[r2SCAN+rVV10] clean Si(001)-2×1, band of the Si-H stretch of SiH bonded to C and two Si (one mode per cell) at the reacting site after the step SiH2Cl2(g) → SiHCl2* + H* (at the two atoms of one dimer (bare Si and bare C)), 2.4 nm² cell (remark: the product may have lower forms): average length of the stretching bonds = 1.490 Å, Cartesian IFC between the bonded atoms in the bond direction = 16.2 eV/Å²